Simulation summary

Mo in Im-3m, solute Mn on the (110) surface, unreconstructed, with the step along [1-11], on the vicinal (5 4 -1) surface with terraces 11.5 Å wide, one Mn per 8.1 Å of step
functional: PBEsol
remark: not checked against measurements
E_terrace − E_step (total energies at the most stable site of each kind, positive if the step is preferred): 0.18 eV
change in step energy per unit length on moving Mn from the terrace to the step: -22 meV/Å
dilute-limit Boltzmann estimate of log10(best step site occupancy/best terrace site occupancy) at 25 °C: 3.0
dilute-limit Boltzmann estimate of log10(best step site occupancy/best terrace site occupancy) at 200 °C: 1.9
dilute-limit Boltzmann estimate of log10(best step site occupancy/best terrace site occupancy) at 400 °C: 1.3

a-InGaZnO4, O atom (bonded to 2 Ga and 1 Zn at 1.84 to 1.98 Å) (the higher in coupling of 2 such), defect-free quenched configuration #7
functional: LAK on r2SCAN geometries
remark: such values missed their lab check; a learned potential made the glass
C_Q (e²qQ/h) of ¹⁷O: 5.74 MHz

IrP2 in P21/c
functional: optB88-vdW//rev-vdW-DF2
remark: not checked against measurements
enthalpy of formation at 298 K from solid Ir and black phosphorus (harmonic approximation): -0.713 eV/atom

Ru in P63/mmc, in shear on (10-10) along [-12-10], other stresses relaxed
functional: RPBE
remark: past the first instability in r2SCAN
true stress in shear at 14% strain: 20.2 GPa
true stress in shear at 15.8% strain: 21.0 GPa
true stress in shear at 17.5% strain: 21.2 GPa
true stress in shear at 19.2% strain: 20.7 GPa
true stress in shear at 21% strain: 19.3 GPa

Ge-Ge bond-breaking attack of OH⁻(aq) on the Ge(GeH3)2(OH)-GeH3 cluster model of germanium, plus 3 explicit H2O, etchant conc. 1 M, proceeding associatively
functional: ωB97M-V/SMD//B3LYP-D4
remark: this method missed its lab check
electronic energy ΔE of the prereaction complex referenced to the free reactants: -55.2 kJ/mol
ΔEel(separated reactants → TS1, Ge–O formation + H transfer): -24.2 kJ/mol
Eel(INT1, adduct) − Eel(separated reactants): -36.1 kJ/mol
electronic energy of TS2 (Ge–Ge bond cleavage) relative to separated reactants: -7.9 kJ/mol
INT2 electronic energy relative to infinitely separated reactants (bond broken, new substituent on the central atom): -13.1 kJ/mol
TS3 electronic energy (H transfer, vs. free reactants): 30.2 kJ/mol

surface reaction SiH4(ads) + I(ads) → SiH3(ads) + HI(ads) on Si-terminated TiSi(210) (lattice parameters b < c < a)
functional: r2SCAN+rVV10//rev-vdW-DF2
remark: not checked against measurements
surface reaction energy ΔE, each adsorbate in its own cell: 1.10 eV

OH-covered Cu2O(100) (5.6 bridging OH per nm²), a model for native Cu oxide, butanethiol adsorbed, supercell area of 1.43 nm²
functional: r2SCAN+rVV10
d_min(S_molecule–H_surface): 2.30 Å
d_min(H_molecule–O_surface): 2.15 Å
total Bader charge of the adsorbed molecule: 0.01 e

an extra Sn atom in amorphous Al2O3, charge +3, Fermi level at mid-gap, mean over cells' lowest sites
functional: r²SCAN
remark: not checked against measurements; a learned potential made the glass
E_sol vs. bulk Sn: 3.05 eV
solution energy (atomic Sn reference): -0.08 eV